Simulation summary

Calculations on Sc2BiFeO6 (space group Cm) (+2% biaxial strain in the (001) plane) with HSE06 hybrid DFT yield a calculated band gap of 3.06 eV. Calculations on Sc2GeSiO7 (space group Cm) with DFT (PBEsol) yield an enthalpy of formation of -2.92 eV/atom. With DFT (PBEsol), we obtain for TaNbO5 (space group I4mm) (at 4 GPa) (remark: doubtful) a directionally averaged hole effective mass (harmonic mean) of 1.457 m_e. Calculations on MnCoSi2O6 (space group C2/c) with PBE+U yield a lattice parameter a of 10.30 Å, a unit-cell edge length b of 9.180 Å, a lattice parameter c of 5.435 Å and an angle β between the conventional lattice vectors a and c of 112.2 deg. With DFT (PBE), we obtain for smithsonite (ZnCO3) (space group R-3c) (at 20 GPa) a directionally averaged hole effective mass (harmonic mean) of 1.590 m_e. With DFT (PBEsol), we obtain for HgZnSSe (space group P3m1) (under biaxial strain of -1% in the (11-20) plane) an energy relative to the unstrained structure of 1.428 meV per atom and a mean in-plane stress (negative in compression) of -0.907 GPa. Calculations on YSc2InN4 (space group R-3m) (-3.6% strain along [0001], no Poisson relaxation) with DFT (PBEsol) yield an electron effective mass m* of 0.39 m_e. With DFT (PBE), we obtain for InBSbAs (space group R3m) a lowest zone-center optical phonon frequency (negative if imaginary) of 22.92 cm-1. With DFT (PBEsol), we obtain for CrTiCN (space group Cm) an average volume per atom of 9.0 Å3/atom. Calculations on ScHfCo2 (space group P4/mmm) (P4/mmm site ordering, fraction of unlike pairs = 67%) with PET-OMat-S (machine-learned potential) yield a bulk modulus B0 of 128 GPa. Calculations on Zr3Si3N8 (space group P-6) with MACE-MPA-0 (machine-learned potential) yield a bulk modulus B0 of 101 GPa. With MACE-MPA-0 (machine-learned potential), we obtain for ScIn2GaO6 (space group R3) a bulk modulus B0 of 161 GPa. Calculations on Hf3Zr2C5 (space group R-3m) (uniaxial [0001] strain of +2%) with PET-OMat-S (machine-learned potential) yield an energy relative to the unstrained structure of 5.869 meV per atom and a uniaxial normal stress (compression negative) of 7.457 GPa. With MACE-MPA-0 (machine-learned potential), we obtain for Sc2In (space group P63/mmc) (+1% biaxial strain in the (11-20) plane, other dimensions held) an energy relative to the unstrained structure of 2.126 meV per atom and a mean in-plane stress (negative in compression) of 1.425 GPa. Calculations on SnSi5Ge6 (space group Cm) with PBE0@PBE yield a calculated lowest direct band-gap energy E_dir of 1.439 eV. With DFT (PBEsol), we obtain for TiNbGe2 (space group Amm2) an average volume per atom of 16.2 Å3/atom.